A Ga atom occupying a Si lattice site paired with a Sc atom occupying a Si lattice site in 4H-silicon carbide (4H polytype, charge -1, spin 1/2, on the hexagonal site of Si and the quasi-cubic site of Si, about Cs symmetry, nucleus: C with 2 Si at 1.82 to 1.83 Å, 1 Ga at 2.00 Å and 1 Sc at 2.12 Å, with the most spin) was studied in DD-PBE0 on HSE06 geometries, where its carbon-13 contact hyperfine coupling equals 46.1 MHz, its axial component b of the carbon-13 hyperfine tensor (A∥ = a + 2b) equals 49.5 MHz and its Voronoi atomic spin population ρ equals 0.513 electrons.